Relaxed structures from a DFT study of a neutral In atom on Si's site in H-covered Si(001)-2×1, strained by −1.5% in its plane

They can include metastable forms, forms that only their symmetry keeps from distorting, and reference structures, such as a clean host or a free molecule. Many lattices were held, and may come from another functional. Learned potentials proposed many of the starting structures, and made any amorphous part.

A slab (48 H, 1 In and 223 Si atoms, net moment 1 μB), relaxed in r2SCAN+rVV10 with the first 64 atoms held:
272
Lattice="15.1441 0 0 0 15.1441 0 0 0 32.5" pbc="T T F"
H 1.122 1.893 6
H 2.664 1.893 6
H 4.908 1.893 6
H 6.45 1.893 6
H 8.694 1.893 6
H 10.236 1.893 6
H 12.48 1.893 6
H 14.022 1.893 6
H 1.122 5.679 6
H 2.664 5.679 6
H 4.908 5.679 6
H 6.45 5.679 6
H 8.694 5.679 6
H 10.236 5.679 6
H 12.48 5.679 6
H 14.022 5.679 6
H 1.122 9.465 6
H 2.664 9.465 6
H 4.908 9.465 6
H 6.45 9.465 6
H 8.694 9.465 6
H 10.236 9.465 6
H 12.48 9.465 6
H 14.022 9.465 6
H 1.122 13.251 6
H 2.664 13.251 6
H 4.908 13.251 6
H 6.45 13.251 6
H 8.694 13.251 6
H 10.236 13.251 6
H 12.48 13.251 6
H 14.022 13.251 6
Si 0 1.893 6.98
Si 3.786 1.893 6.98
Si 7.572 1.893 6.98
Si 11.358 1.893 6.98
Si 0 5.679 6.98
Si 3.786 5.679 6.98
Si 7.572 5.679 6.98
Si 11.358 5.679 6.98
Si 0 9.465 6.98
Si 3.786 9.465 6.98
Si 7.572 9.465 6.98
Si 11.358 9.465 6.98
Si 0 13.251 6.98
Si 3.786 13.251 6.98
Si 7.572 13.251 6.98
Si 11.358 13.251 6.98
Si 0 0 8.354
Si 3.786 0 8.354
Si 7.572 0 8.354
Si 11.358 0 8.354
Si 0 3.786 8.354
Si 3.786 3.786 8.354
Si 7.572 3.786 8.354
Si 11.358 3.786 8.354
Si 0 7.572 8.354
Si 3.786 7.572 8.354
Si 7.572 7.572 8.354
Si 11.358 7.572 8.354
Si 0 11.358 8.354
Si 3.786 11.358 8.354
Si 7.572 11.358 8.354
Si 11.358 11.358 8.354
Si 1.893 3.785 9.722
Si 5.679 3.784 9.728
Si 9.465 3.784 9.721
Si 13.253 3.784 9.728
Si 1.893 7.573 9.722
Si 5.679 7.573 9.727
Si 9.465 7.573 9.721
Si 13.252 7.572 9.728
Si 1.891 11.363 9.718
Si 5.679 11.361 9.726
Si 9.464 11.36 9.72
Si 13.254 11.363 9.724
Si 1.891 15.14 9.719
Si 5.679 15.141 9.726
Si 9.464 15.141 9.72
Si 13.254 15.137 9.724
Si 1.888 1.888 11.086
Si 5.679 1.889 11.1
Si 9.466 1.889 11.088
Si 13.262 1.884 11.092
Si 1.892 5.679 11.091
Si 5.678 5.679 11.1
Si 9.467 5.678 11.089
Si 13.254 5.678 11.102
Si 1.883 9.471 11.083
Si 5.677 9.468 11.099
Si 9.464 9.468 11.088
Si 13.259 9.471 11.093
Si 1.891 13.251 11.094
Si 5.678 13.251 11.105
Si 9.463 13.25 11.094
Si 13.249 13.25 11.107
Si 11.365 1.873 12.449
Si 0.009 1.889 12.474
Si 3.774 1.879 12.458
Si 7.579 1.886 12.467
Si 0.009 5.677 12.477
Si 3.781 5.679 12.472
Si 7.578 5.678 12.467
Si 11.353 5.677 12.47
Si 0.006 9.466 12.474
Si 3.769 9.482 12.453
Si 7.576 9.469 12.467
Si 11.361 9.479 12.452
Si 0.005 13.249 12.473
Si 7.577 13.25 12.474
Si 11.348 13.249 12.475
Si 3.777 13.252 12.473
Si 3.773 -0.001 13.849
Si 0.015 3.783 13.85
Si 3.762 3.769 13.824
Si 7.587 3.781 13.834
Si 11.367 3.759 13.811
Si 0.01 7.571 13.849
Si 3.753 7.594 13.816
Si 7.583 7.574 13.833
Si 11.361 7.592 13.814
Si 0.008 11.358 13.85
Si 3.771 11.361 13.847
Si 7.579 11.357 13.849
Si 11.342 11.356 13.848
Si 0.01 15.141 13.849
Si 7.581 15.142 13.849
Si 11.344 15.142 13.848
Si 5.677 0 15.202
Si 9.461 0 15.247
Si 5.671 3.758 15.175
Si 9.494 3.753 15.201
Si 13.25 3.779 15.198
Si 1.897 7.573 15.249
Si 5.66 7.607 15.165
Si 9.487 7.595 15.205
Si 13.246 7.571 15.199
Si 1.89 11.357 15.246
Si 5.674 11.359 15.2
Si 9.459 11.352 15.248
Si 13.246 11.356 15.199
Si 1.892 15.141 15.246
Si 13.248 15.14 15.199
Si 1.901 3.781 15.251
Si 5.53 5.689 16.427
Si 9.563 5.671 16.487
Si 1.892 1.887 16.634
Si 5.679 1.888 16.577
Si 9.454 1.892 16.634
Si 13.246 1.888 16.565
Si 1.892 5.677 16.632
Si 13.255 5.675 16.561
Si 1.888 9.466 16.633
Si 5.673 9.472 16.573
Si 9.45 9.458 16.634
Si 13.243 9.463 16.565
Si 1.891 13.249 16.633
Si 9.457 13.248 16.629
Si 13.245 13.248 16.567
Si 5.676 13.251 16.569
Si 7.534 1.849 17.995
Si 3.816 1.886 17.978
Si 11.383 1.884 17.968
Si 15.107 1.886 17.971
Si 3.821 5.676 17.999
In 7.545 5.672 18.018
Si 11.387 5.671 17.965
Si 15.11 5.673 17.981
Si 3.813 9.466 17.977
Si 7.527 9.502 17.991
Si 11.379 9.461 17.968
Si 15.104 9.462 17.97
Si 3.816 13.248 17.976
Si 7.534 13.248 17.978
Si 11.383 13.246 17.971
Si 15.106 13.246 17.972
Si 11.38 3.776 19.341
Si 15.09 3.776 19.349
Si 11.373 7.567 19.337
Si 15.084 7.571 19.348
Si 11.391 11.352 19.344
Si 15.089 11.353 19.348
Si 11.393 15.138 19.345
Si 15.09 15.139 19.348
Si 3.842 3.771 19.361
Si 3.834 7.58 19.361
Si 3.827 11.357 19.355
Si 7.512 11.38 19.354
Si 3.829 15.138 19.356
Si 7.515 15.116 19.355
Si 7.494 3.64 19.457
Si 7.473 7.713 19.452
Si 1.89 3.778 20.629
Si 1.884 7.572 20.629
Si 9.455 11.349 20.631
Si 1.884 11.355 20.63
Si 1.886 15.14 20.63
Si 9.458 15.135 20.633
Si 9.463 3.742 20.663
Si 9.451 7.586 20.652
Si 13.233 3.779 20.805
Si 13.227 7.567 20.803
Si 5.668 11.355 20.831
Si 13.238 11.352 20.806
Si 5.67 15.137 20.831
Si 13.239 15.141 20.807
Si 5.655 3.739 20.878
Si 5.644 7.609 20.881
Si 1.892 1.885 21.974
Si 9.483 1.863 22.005
Si 1.885 5.675 21.963
Si 9.443 5.668 21.957
Si 1.887 9.465 21.974
Si 9.472 9.471 21.994
Si 1.878 13.247 21.97
Si 9.455 13.241 21.969
Si 13.237 1.887 22.219
Si 5.67 5.673 22.237
Si 13.233 5.673 22.208
Si 13.234 9.46 22.215
Si 5.661 13.246 22.243
Si 13.232 13.246 22.209
Si 5.65 1.861 22.28
Si 5.645 9.488 22.281
Si 0.09 1.889 23.464
Si 3.655 1.868 23.516
Si 7.674 1.872 23.495
Si 11.266 1.866 23.51
Si 0.086 5.674 23.459
Si 3.667 5.673 23.482
Si 7.669 5.668 23.484
Si 11.238 5.668 23.46
Si 0.085 9.46 23.464
Si 3.65 9.478 23.517
Si 7.67 9.462 23.492
Si 11.258 9.468 23.499
Si 0.075 13.247 23.462
Si 3.655 13.245 23.492
Si 7.669 13.241 23.483
Si 11.245 13.24 23.472
Si 0.668 3.783 24.708
Si 3.066 3.783 24.727
Si 8.265 3.773 24.724
Si 10.665 3.778 24.717
Si 0.666 7.565 24.708
Si 3.064 7.563 24.727
Si 8.264 7.562 24.723
Si 10.663 7.559 24.714
Si 0.643 11.357 24.714
Si 3.037 11.366 24.746
Si 8.267 11.354 24.733
Si 10.668 11.36 24.736
Si 0.646 15.136 24.714
Si 3.04 15.125 24.746
Si 8.269 15.125 24.736
Si 10.669 15.117 24.742
H 0.095 3.786 26.086
H 3.612 3.796 26.115
H 7.714 3.781 26.111
H 11.225 3.806 26.1
H 11.225 7.54 26.096
H 0.094 7.562 26.086
H 3.61 7.552 26.116
H 7.713 7.558 26.11
H 0.058 11.358 26.087
H 3.584 11.378 26.134
H 7.707 11.364 26.116
H 11.227 11.386 26.119
H 0.061 15.136 26.087
H 3.588 15.113 26.133
H 7.708 15.113 26.119
H 11.225 15.082 26.127

A slab (48 H, 1 In and 223 Si atoms, net moment 1 μB), relaxed in r2SCAN+rVV10 with the first 64 atoms held:
272
Lattice="15.1441 0 0 0 15.1441 0 0 0 32.5" pbc="T T F"
H 1.122 1.893 6
H 2.664 1.893 6
H 4.908 1.893 6
H 6.45 1.893 6
H 8.694 1.893 6
H 10.236 1.893 6
H 12.48 1.893 6
H 14.022 1.893 6
H 1.122 5.679 6
H 2.664 5.679 6
H 4.908 5.679 6
H 6.45 5.679 6
H 8.694 5.679 6
H 10.236 5.679 6
H 12.48 5.679 6
H 14.022 5.679 6
H 1.122 9.465 6
H 2.664 9.465 6
H 4.908 9.465 6
H 6.45 9.465 6
H 8.694 9.465 6
H 10.236 9.465 6
H 12.48 9.465 6
H 14.022 9.465 6
H 1.122 13.251 6
H 2.664 13.251 6
H 4.908 13.251 6
H 6.45 13.251 6
H 8.694 13.251 6
H 10.236 13.251 6
H 12.48 13.251 6
H 14.022 13.251 6
Si 0 1.893 6.98
Si 3.786 1.893 6.98
Si 7.572 1.893 6.98
Si 11.358 1.893 6.98
Si 0 5.679 6.98
Si 3.786 5.679 6.98
Si 7.572 5.679 6.98
Si 11.358 5.679 6.98
Si 0 9.465 6.98
Si 3.786 9.465 6.98
Si 7.572 9.465 6.98
Si 11.358 9.465 6.98
Si 0 13.251 6.98
Si 3.786 13.251 6.98
Si 7.572 13.251 6.98
Si 11.358 13.251 6.98
Si 0 0 8.354
Si 3.786 0 8.354
Si 7.572 0 8.354
Si 11.358 0 8.354
Si 0 3.786 8.354
Si 3.786 3.786 8.354
Si 7.572 3.786 8.354
Si 11.358 3.786 8.354
Si 0 7.572 8.354
Si 3.786 7.572 8.354
Si 7.572 7.572 8.354
Si 11.358 7.572 8.354
Si 0 11.358 8.354
Si 3.786 11.358 8.354
Si 7.572 11.358 8.354
Si 11.358 11.358 8.354
Si 1.893 0.003 9.724
Si 5.679 0.005 9.732
Si 13.251 0 9.73
Si 1.894 3.791 9.726
Si 5.671 3.78 9.716
Si 9.478 3.763 9.703
Si 13.251 3.788 9.732
Si 1.893 7.574 9.726
Si 5.678 7.576 9.726
Si 9.465 7.567 9.72
Si 13.251 7.572 9.733
Si 1.893 11.36 9.724
Si 5.666 11.382 9.711
Si 9.471 11.365 9.713
Si 13.25 11.356 9.732
Si 9.465 15.14 9.725
Si 1.895 1.897 11.096
Si 5.682 1.898 11.114
Si 9.469 1.888 11.1
Si 13.254 1.894 11.107
Si 9.498 5.646 11.059
Si 1.902 5.683 11.101
Si 5.671 5.667 11.086
Si 13.255 5.68 11.113
Si 1.886 9.468 11.098
Si 5.644 9.495 11.072
Si 9.472 9.472 11.08
Si 13.241 9.463 11.114
Si 9.464 13.247 11.102
Si 1.892 13.254 11.095
Si 5.677 13.257 11.114
Si 13.25 13.251 11.107
Si 7.602 5.569 12.359
Si 7.549 9.589 12.363
Si 0.009 1.896 12.477
Si 3.78 1.902 12.479
Si 7.584 1.884 12.482
Si 11.356 1.891 12.479
Si 0.013 5.683 12.48
Si 3.79 5.691 12.485
Si 11.355 5.678 12.485
Si 0 9.466 12.481
Si 3.77 9.474 12.482
Si 11.34 9.458 12.489
Si 11.352 13.249 12.479
Si 0.006 13.253 12.477
Si 3.775 13.259 12.479
Si 7.577 13.262 12.484
Si 0.012 0.003 13.852
Si 3.775 0.008 13.854
Si 7.585 0.001 13.867
Si 11.349 -0.001 13.854
Si 0.016 3.789 13.853
Si 3.779 3.795 13.855
Si 7.594 3.78 13.855
Si 11.355 3.784 13.855
Si 0.013 7.575 13.856
Si 3.748 7.585 13.865
In 7.602 7.566 13.891
Si 11.373 7.566 13.871
Si 0.009 11.361 13.853
Si 3.769 11.367 13.855
Si 7.577 11.367 13.863
Si 11.346 11.356 13.854
Si 5.677 0.013 15.21
Si 13.253 0.002 15.206
Si 5.686 3.811 15.203
Si 13.259 3.788 15.209
Si 13.27 7.572 15.212
Si 5.669 11.364 15.212
Si 13.25 11.359 15.207
Si 1.893 0.007 15.252
Si 1.898 3.793 15.252
Si 9.477 3.792 15.255
Si 1.877 7.581 15.257
Si 5.544 7.614 15.32
Si 9.466 11.344 15.254
Si 1.889 11.365 15.254
Si 9.471 15.142 15.256
Si 9.606 7.554 15.384
Si 1.896 1.9 16.636
Si 5.683 1.912 16.571
Si 9.473 1.895 16.638
Si 13.257 1.894 16.573
Si 1.902 5.684 16.639
Si 5.671 5.684 16.602
Si 13.261 5.678 16.579
Si 1.892 9.475 16.642
Si 5.64 9.504 16.63
Si 13.25 9.469 16.576
Si 9.467 13.244 16.636
Si 1.892 13.259 16.637
Si 5.677 13.261 16.575
Si 13.253 13.253 16.572
Si 9.518 5.65 16.695
Si 9.495 9.477 16.68
Si 3.822 1.905 17.979
Si 7.544 1.902 17.976
Si 11.4 1.893 17.983
Si 15.116 1.898 17.981
Si 3.814 5.674 18.005
Si 7.551 5.687 17.983
Si 11.429 5.651 18.026
Si 15.121 5.681 17.984
Si 3.792 9.503 18.025
Si 7.541 9.47 17.985
Si 11.412 9.488 18.015
Si 15.11 9.475 17.983
Si 3.816 13.262 17.983
Si 7.54 13.255 17.977
Si 11.395 13.251 17.981
Si 15.111 13.258 17.98
Si 3.835 0.011 19.354
Si 7.528 0.006 19.351
Si 11.41 0 19.355
Si 15.099 0.006 19.356
Si 3.83 3.784 19.373
Si 7.532 3.792 19.356
Si 11.434 3.765 19.387
Si 15.104 3.788 19.359
Si 3.834 7.581 19.361
Si 7.53 7.578 19.359
Si 11.418 7.574 19.364
Si 15.101 7.578 19.355
Si 3.817 11.389 19.387
Si 7.527 11.364 19.357
Si 11.423 11.376 19.38
Si 15.097 11.368 19.359
Si 1.894 0.008 20.635
Si 9.468 0.005 20.631
Si 1.891 3.787 20.648
Si 9.473 3.787 20.636
Si 1.894 7.58 20.639
Si 9.472 7.577 20.634
Si 9.468 11.367 20.636
Si 1.88 11.379 20.656
Si 5.683 0.007 20.819
Si 13.256 0.004 20.826
Si 5.685 3.79 20.823
Si 13.273 3.778 20.846
Si 5.682 7.578 20.823
Si 13.26 7.577 20.829
Si 5.682 11.368 20.826
Si 13.264 11.373 20.842
Si 1.893 1.894 21.984
Si 9.469 1.896 21.975
Si 1.895 5.686 21.978
Si 9.472 5.683 21.971
Si 1.893 9.473 21.978
Si 9.47 9.472 21.971
Si 1.886 13.27 21.989
Si 9.467 13.26 21.975
Si 5.685 1.897 22.231
Si 13.264 1.888 22.248
Si 5.684 5.684 22.229
Si 13.261 5.683 22.237
Si 5.682 9.472 22.23
Si 13.259 9.471 22.237
Si 5.684 13.26 22.231
Si 13.261 13.264 22.246
Si 0.113 1.893 23.501
Si 3.689 1.898 23.482
Si 7.681 1.898 23.482
Si 11.258 1.897 23.483
Si 0.111 5.688 23.491
Si 3.688 5.686 23.48
Si 7.681 5.685 23.477
Si 11.259 5.685 23.48
Si 0.11 9.473 23.491
Si 3.686 9.473 23.48
Si 7.68 9.473 23.478
Si 11.258 9.472 23.479
Si 0.107 13.27 23.505
Si 3.687 13.261 23.482
Si 7.679 13.262 23.483
Si 11.256 13.261 23.482
Si 3.108 0.007 24.732
Si 8.268 0.008 24.728
Si 10.666 0.007 24.727
Si 0.703 3.794 24.73
Si 3.102 3.793 24.722
Si 8.27 3.794 24.721
Si 10.669 3.792 24.721
Si 0.703 7.581 24.731
Si 3.102 7.579 24.723
Si 8.269 7.579 24.719
Si 10.668 7.579 24.72
Si 0.702 11.367 24.73
Si 3.101 11.366 24.722
Si 8.268 11.366 24.72
Si 10.667 11.365 24.72
Si 0.71 0.01 24.752
H 0.156 0.014 26.137
H 3.681 0.008 26.11
H 7.707 0.008 26.11
H 11.228 0.006 26.11
H 0.149 3.796 26.116
H 3.665 3.793 26.104
H 7.71 3.794 26.104
H 11.227 3.792 26.105
H 0.147 7.579 26.116
H 3.666 7.579 26.105
H 7.709 7.578 26.102
H 11.227 7.579 26.103
H 0.149 11.362 26.116
H 3.664 11.366 26.104
H 7.709 11.363 26.103
H 11.226 11.365 26.104

A slab (47 H, 1 In and 223 Si atoms), relaxed in r2SCAN+rVV10 with the first 64 atoms held:
271
Lattice="15.1441 0 0 0 15.1441 0 0 0 32.5" pbc="T T F"
H 1.122 1.893 6
H 2.664 1.893 6
H 4.908 1.893 6
H 6.45 1.893 6
H 8.694 1.893 6
H 10.236 1.893 6
H 12.48 1.893 6
H 14.022 1.893 6
H 1.122 5.679 6
H 2.664 5.679 6
H 4.908 5.679 6
H 6.45 5.679 6
H 8.694 5.679 6
H 10.236 5.679 6
H 12.48 5.679 6
H 14.022 5.679 6
H 1.122 9.465 6
H 2.664 9.465 6
H 4.908 9.465 6
H 6.45 9.465 6
H 8.694 9.465 6
H 10.236 9.465 6
H 12.48 9.465 6
H 14.022 9.465 6
H 1.122 13.251 6
H 2.664 13.251 6
H 4.908 13.251 6
H 6.45 13.251 6
H 8.694 13.251 6
H 10.236 13.251 6
H 12.48 13.251 6
H 14.022 13.251 6
Si 0 1.893 6.98
Si 3.786 1.893 6.98
Si 7.572 1.893 6.98
Si 11.358 1.893 6.98
Si 0 5.679 6.98
Si 3.786 5.679 6.98
Si 7.572 5.679 6.98
Si 11.358 5.679 6.98
Si 0 9.465 6.98
Si 3.786 9.465 6.98
Si 7.572 9.465 6.98
Si 11.358 9.465 6.98
Si 0 13.251 6.98
Si 3.786 13.251 6.98
Si 7.572 13.251 6.98
Si 11.358 13.251 6.98
Si 0 0 8.354
Si 3.786 0 8.354
Si 7.572 0 8.354
Si 11.358 0 8.354
Si 0 3.786 8.354
Si 3.786 3.786 8.354
Si 7.572 3.786 8.354
Si 11.358 3.786 8.354
Si 0 7.572 8.354
Si 3.786 7.572 8.354
Si 7.572 7.572 8.354
Si 11.358 7.572 8.354
Si 0 11.358 8.354
Si 3.786 11.358 8.354
Si 7.572 11.358 8.354
Si 11.358 11.358 8.354
Si 1.893 0 9.721
Si 5.679 0 9.727
Si 9.465 0 9.72
Si 13.251 0 9.727
Si 1.893 3.786 9.721
Si 5.679 3.787 9.726
Si 9.465 3.786 9.72
Si 13.251 3.787 9.726
Si 1.893 7.572 9.72
Si 5.679 7.572 9.727
Si 9.465 7.572 9.72
Si 13.251 7.572 9.726
Si 1.893 11.358 9.721
Si 5.679 11.358 9.726
Si 9.465 11.358 9.72
Si 13.251 11.358 9.726
Si 1.893 1.893 11.091
Si 5.68 1.894 11.1
Si 9.465 1.894 11.088
Si 13.25 1.894 11.1
Si 1.893 5.679 11.089
Si 5.679 5.679 11.1
Si 9.465 5.679 11.089
Si 13.251 5.68 11.101
Si 1.893 9.465 11.09
Si 5.679 9.465 11.1
Si 9.465 9.465 11.089
Si 13.251 9.465 11.1
Si 1.893 13.251 11.09
Si 5.68 13.25 11.1
Si 9.465 13.251 11.089
Si 13.25 13.25 11.099
Si 0.005 1.895 12.466
Si 3.782 1.894 12.467
Si 7.579 1.894 12.467
Si 11.351 1.894 12.467
Si 0.006 5.68 12.466
Si 3.78 5.68 12.467
Si 7.579 5.679 12.467
Si 11.351 5.68 12.467
Si 0.006 9.464 12.466
Si 3.78 9.465 12.467
Si 7.579 9.464 12.467
Si 11.351 9.465 12.467
Si 0.005 13.249 12.466
Si 7.579 13.25 12.467
Si 3.781 13.251 12.467
Si 11.351 13.251 12.466
Si 0.006 0 13.834
Si 3.78 0 13.838
Si 7.584 0 13.837
Si 11.346 0 13.837
Si 0.01 3.789 13.84
Si 3.777 3.787 13.84
Si 7.584 3.787 13.84
Si 11.347 3.788 13.839
Si 0.009 7.572 13.839
Si 3.778 7.572 13.84
Si 7.583 7.572 13.84
Si 11.347 7.573 13.84
Si 0.01 11.356 13.839
Si 3.777 11.358 13.84
Si 7.584 11.357 13.839
Si 11.347 11.358 13.839
Si 1.891 0 15.221
Si 5.685 0 15.192
Si 9.465 0 15.232
Si 13.248 0 15.188
Si 1.894 3.788 15.232
Si 5.681 3.788 15.191
Si 9.465 3.788 15.235
Si 13.249 3.79 15.191
Si 1.894 7.573 15.231
Si 5.681 7.572 15.192
Si 9.465 7.572 15.235
Si 13.25 7.573 15.191
Si 1.894 11.357 15.232
Si 5.681 11.356 15.191
Si 9.465 11.356 15.235
Si 13.25 11.355 15.19
Si 1.892 1.888 16.603
Si 5.685 1.895 16.555
Si 9.465 1.893 16.613
Si 13.249 1.895 16.551
Si 1.894 5.682 16.613
Si 5.682 5.68 16.557
Si 9.464 5.681 16.619
Si 13.246 5.682 16.558
Si 1.894 9.463 16.614
Si 5.682 9.464 16.557
Si 9.465 9.464 16.619
Si 13.246 9.463 16.558
Si 5.685 13.249 16.555
Si 13.249 13.249 16.55
Si 1.892 13.256 16.603
Si 9.465 13.251 16.613
Si 3.815 1.886 17.943
Si 15.114 1.889 17.946
Si 3.815 13.257 17.943
Si 15.114 13.256 17.946
Si 7.546 1.898 17.963
Si 11.388 1.897 17.955
Si 3.819 5.681 17.957
Si 7.542 5.681 17.965
Si 11.386 5.685 17.967
Si 15.112 5.68 17.953
Si 3.819 9.463 17.957
Si 7.542 9.463 17.965
Si 11.386 9.459 17.967
Si 15.112 9.465 17.954
Si 7.546 13.246 17.963
Si 11.388 13.247 17.954
Si 3.835 -0.001 19.322
Si 7.528 0 19.328
Si 11.412 0 19.319
Si 15.101 0 19.324
Si 3.825 3.775 19.311
Si 7.536 3.792 19.343
Si 11.4 3.788 19.333
Si 15.102 3.779 19.315
Si 3.836 7.572 19.337
Si 7.529 7.572 19.343
Si 15.093 7.572 19.327
Si 3.825 11.368 19.311
Si 7.536 11.352 19.343
Si 11.401 11.356 19.333
Si 15.102 11.365 19.315
Si 11.389 7.572 19.355
Si 1.897 0 20.601
Si 9.475 0 20.594
Si 1.892 3.781 20.598
Si 9.474 3.803 20.637
Si 1.889 7.572 20.604
Si 9.474 11.341 20.636
Si 1.892 11.362 20.598
Si 9.449 7.572 20.652
Si 5.678 0 20.788
Si 13.255 0 20.786
Si 5.665 3.77 20.772
Si 13.261 3.774 20.775
Si 5.684 7.572 20.806
Si 13.251 7.572 20.797
Si 5.665 11.374 20.772
Si 13.261 11.369 20.775
Si 1.896 1.891 21.94
Si 9.474 1.886 21.939
Si 1.886 5.674 21.935
Si 1.887 9.469 21.935
Si 1.896 13.252 21.94
Si 9.474 13.258 21.939
Si 9.453 5.689 22.014
Si 9.453 9.456 22.014
Si 5.679 1.888 22.196
Si 13.257 1.89 22.192
Si 5.654 5.65 22.179
Si 13.262 5.658 22.18
Si 5.654 9.494 22.179
Si 13.262 9.485 22.18
Si 5.68 13.255 22.196
Si 13.257 13.253 22.192
Si 0.106 1.89 23.445
Si 3.684 1.891 23.447
Si 7.682 1.854 23.436
Si 11.264 1.889 23.443
Si 0.101 5.672 23.443
Si 3.672 5.671 23.44
Si 0.101 9.471 23.443
Si 3.672 9.472 23.44
Si 0.106 13.252 23.444
Si 3.684 13.252 23.447
Si 7.682 13.289 23.436
Si 11.264 13.255 23.444
Si 7.598 5.535 23.468
Si 11.302 5.677 23.475
Si 11.302 9.467 23.475
Si 7.599 9.608 23.468
Si 0.694 -0.001 24.687
Si 3.092 -0.001 24.688
Si 8.278 0 24.689
Si 10.675 0 24.69
Si 8.278 3.7 24.695
Si 0.691 3.782 24.687
Si 3.088 3.782 24.687
Si 10.677 3.774 24.694
Si 0.69 7.572 24.676
Si 3.091 7.572 24.673
In 8.437 7.572 24.692
Si 0.691 11.36 24.688
Si 3.088 11.361 24.688
Si 8.279 11.444 24.695
Si 10.678 11.37 24.694
Si 11.022 7.572 24.807
H 0.134 -0.001 26.07
H 3.65 0 26.072
H 7.71 0 26.069
H 11.236 0 26.073
H 7.723 3.69 26.08
H 11.224 3.747 26.083
H 0.13 3.781 26.07
H 3.65 3.788 26.07
H 0.139 7.572 26.063
H 3.646 7.571 26.059
H 11.788 7.573 26.084
H 0.13 11.362 26.07
H 3.65 11.356 26.071
H 11.225 11.396 26.083
H 7.724 11.453 26.08
